First-principles data

tetragonal TaNbPb₂O₆ (space group P4/mmm), at p = 4 GPa | PBEsol+DMFT | maximum PM-phase persistent d-shell moment: 0.242 Bohr magnetons | max. d-shell μ_inst: 1.516 Bohr magnetons | quasiparticle mass renormalisation: 1.147
orthorhombic Co₂Hf₂SiGe₃ (space group Amm2) | r²SCAN+rVV10 | volume per atom: 15.2 Å^3/atom
hexagonal Pt₃YB₂ (space group P6/mmm), cell parameters taken from YRu₃B₂ | HSE | calculated band gap E_g: 0.00 eV
LaCeNi2Bi2 (space group P-4m2) | PET-OMat-S (machine-learned potential) | compression modulus: 70 GPa